Simulation summary

adlayer of atomic Cu on Al/Cu-terminated θ-CuAl2(101), 1.41 nm² cell / rev-vdW-DF2 / work function (0.7 per nm²) 4.60 eV / mean Bader charge per adsorbate (0.7 per nm²) -0.99 e